Computed values

1. KTl3 in P63/mmc: r2SCAN, from the optical spectrum Drude plasma frequency 4.65 eV
2. Th₂O₂Te₃ in #99, wavelength: 633, thickness: 10: PBEsol, from the optical spectrum Drude plasma frequency 4.74 eV
3. half-Heusler MgPdSb, wavelength: 633, thickness: 10: PBE, from the optical spectrum Drude plasma frequency 5.99 eV
4. intermetallic MgNbPt in #216: r2SCAN, from the optical spectrum Drude plasma frequency 4.15 eV